Pa<sub>2</sub>VO<sub>6</sub> (#58) / r2SCAN shifted to the HSE06 gap / refractive index along the a axis at 589 nm: 2.49 / refractive index at 589 nm for light polarized along b: 2.48 / refractive index n<sub>c</sub> at 589 nm: 3.16